## amorphous Al2O3 surface bearing 7.2 OH groups per nm², reaction SiMe3Cl → SiMe3* + Cl* (SiMe3Cl = chlorotrimethylsilane), cell footprint 1.11 nm²
r²SCAN+rVV10 results
remark: one patch of a glass that a learned potential made; the slab has a lower form
dTS(Si–O) of the bond formed in the reaction: 2.13 Å
dTS(Cl–Al) of the bond formed in the reaction: 2.72 Å
dTS(Si–Cl) of the bond cleaved in the reaction: 2.33 Å
TS imaginary frequency (lower bound): 108 cm^-1

## Si0.5Ge0.5(100)-2×1 with one H saturating the dangling bond of each dimer atom, etch step (*Ge)(*GeH)(*Si)Si(OH) + H2O(g) → (*GeH)(*Si)Si(OH)2 + *GeH (H2O breaking the Si-Ge back bond), reacting Si initially bonded to O (1.66 Å), Si (2.36 Å), Ge (2.40 Å) and Ge (2.47 Å), breaking the 2.40 Å bond, cell area 1.22 nm²
r²SCAN+rVV10 results
remark: one random arrangement of the alloy
Si-O distance at the transition state (a bond that the reaction forms): 1.82 Å
Ge-H distance at the transition state (a bond that the reaction forms): 2.01 Å
scissile O–H bond length in the transition structure: 1.06 Å
scissile Si–Ge bond length in the transition structure: 3.17 Å

## amorphous SiO2 with 4.1 OH per nm², reaction OH* + Si(nBu)(OH)3 → C4H11O3Si* + H2O (Si(nBu)(OH)3 = butyltrihydroxysilane), 1.45 nm² cell
r²SCAN+rVV10 results
remark: one patch of a glass that a learned potential made; the reference surface relaxed to a lower form; the slab has a lower form
dTS(Si–O) of the bond formed in the reaction: 1.79 Å
H-O distance at the transition state (a bond that the reaction forms, shorter of two): 1.17 Å
H-O distance at the transition state (a bond that the reaction forms, longer of two): 1.38 Å
O-H interatomic distance at the TS geometry (shorter of two bonds broken in the reaction): 1.10 Å
oxygen–hydrogen distance in the transition state for the longer of the two such bonds broken in the reaction: 1.22 Å
dTS(Si–O) of the bond cleaved in the reaction: 1.78 Å

## mono-H-terminated Si(100)-(2×1) (one H bonded to each dimer atom), etch step (*Si)2(*SiH)SiH + H2O(g) + H2O(g) → (*Si)2SiH(OH) + *SiH2 + H2O(g) (H2O breaking the Si-Si dimer bond, with a second H2O as the proton's relay), simulation cell with a 1.18 nm² cross-section parallel to the surface
r²SCAN+rVV10 results
Si-O separation at the saddle point (bond formed in the reaction): 1.80 Å
O-H separation at the saddle point (bond formed in the reaction): 1.34 Å
Si-H separation at the saddle point (bond formed in the reaction): 2.33 Å
O-H interatomic distance at the saddle point, shorter of two bonds the reaction breaks: 0.99 Å
O-H distance at the transition state, a bond that the reaction breaks, longer of two: 1.10 Å
Si-Si distance at the transition state, a bond that the reaction breaks: 3.52 Å

## amorphous HfO2 surface bearing 6.7 OH groups per nm², reaction SiMe3(NEt2) → SiMe3* + NEt2* (SiMe3(NEt2) = (diethylamino)trimethylsilane), cell footprint 1.19 nm²
r²SCAN+rVV10 results
remark: one patch of a glass that a learned potential made
dTS(Si–O) of the bond formed in the reaction: 1.76 Å
dTS(N–Hf) of the bond formed in the reaction: 2.29 Å
dTS(Si–N) of the bond cleaved in the reaction: 2.47 Å
TS imaginary frequency (lower bound): 108 cm^-1

## β-Si3N4(0001) with 6.0 NH2 and 6.0 NH per nm², etch step (*N)2(*NH)SiCl + H2O(g) → (*N)2SiCl(OH)···*NH2 (H2O adding across the Si-N back bond (to *NH)), 1.50 nm² cell
r²SCAN+rVV10 results
Si-O distance at the transition state (a bond that the reaction forms): 1.84 Å
N-H distance at the transition state (a bond that the reaction forms): 1.32 Å
scissile O–H bond length in the transition structure: 1.15 Å
lower limit of the transition-state imaginary vibrational frequency: 1074 cm^-1

## amorphous MoO3 with 4.1 OH per nm² (a model of molybdenum's native oxide), reaction SiMe3(NMe2) → SiMe3* + NMe2* (SiMe3(NMe2) = (dimethylamino)trimethylsilane), 1.46 nm² cell
r²SCAN+rVV10 results
remark: one patch of a glass that a learned potential made
dTS(Si–O) of the bond formed in the reaction: 1.87 Å
dTS(N–Mo) of the bond formed in the reaction: 2.18 Å
dTS(Si–N) of the bond cleaved in the reaction: 2.11 Å
TS imaginary frequency (lower bound): 78 cm^-1

## bare MgO(100), reaction SiMe3(NMe2) → SiMe3* + NMe2* (dissociative adsorption), 1.41 nm² cell
r²SCAN+rVV10 results
remark: the saddle covers only part of the step
d(Si–O) at the TS (bond formed): 1.90 Å
d(N–Mg) at the TS (bond formed): 2.13 Å
TS bond length of the Si–N bond that is cleaved: 1.96 Å
lower limit of the transition-state imaginary frequency: 56 cm^-1

## clean (110) facet of W, reaction Si(nBu)(OH)3 → Si(nBu)(OH)2* + OH* (Si(nBu)(OH)3 = butyltrihydroxysilane), cell footprint 1.13 nm²
r²SCAN+rVV10 results
dTS(Si–O) of the bond cleaved in the reaction: 2.55 Å
TS imaginary frequency (lower bound): 186 cm^-1

## 4H-SiC(0001), with one H on each top Si atom, etch step (*C)3SiH + H2O(g) → (*C)2SiH(OH) + *CH (H2O breaking the Si-C back bond), 0.98 nm² cell
r²SCAN+rVV10 results
remark: on the hexagonally stacked one of this polytype's two terraces
Si-O distance at the transition state (a bond that the reaction forms): 1.78 Å
C-H distance at the transition state (a bond that the reaction forms): 1.42 Å
scissile O–H bond length in the transition structure: 1.17 Å
scissile Si–C bond length in the transition structure: 2.36 Å
lower limit of the transition-state imaginary vibrational frequency: 1111 cm^-1